Simulation summary

BaSr4Ni [C2/c] / r2SCAN / volume 48.1 Å³/atom
LaGa2Al [Ama2, #40] / r2SCAN / volume 21.9 Å³/atom
LaTaRu2 [P4/mmm] / r2SCAN / volume 18.7 Å³/atom
MgPtAu [Cmcm, #63] / r2SCAN / volume 16.4 Å³/atom
Ca6CuIn5 [Cmmm, #65] / r2SCAN / volume 27.3 Å³/atom
Ba5In2Al3Sn [P-6m2, #187] / r2SCAN / volume 33.9 Å³/atom
Y3Ir2Pd [P4/mmm] / r2SCAN / volume 20.4 Å³/atom
Sr3Ga2Sn3 [Cmcm] / r2SCAN / volume 29.3 Å³/atom